First-principles data

Hf6VAs2 (space group P31m), zirconium on the hafnium site (Zr_Hf) (12-fold site), 1 in 18
functional: r²SCAN+SOC
density of states within about 0.4 eV of the Fermi energy: 0.716 states/eV per atom

D022 TaAl3, beryllium on the aluminum site (Be_Al) (site 1 of 2), 3.7% Be
functional: DFT (PBEsol)
density of states within about 0.4 eV of the Fermi energy: 0.205 states/eV per atom

CoPtNi3Al3 (space group P4mm), neutral vacant cobalt site (Va_Co), 32-atom cell
functional: DFT (PBEsol)
density of states within about 0.4 eV of the Fermi energy: 0.741 states/eV per atom

Hf4SnAsN2 (space group P-6m2), neutral N vacancy, 32-atom cell
functional: DFT (PBEsol)
remark: doubtful
density of states within about 0.4 eV of the Fermi energy: 0.425 states/eV per atom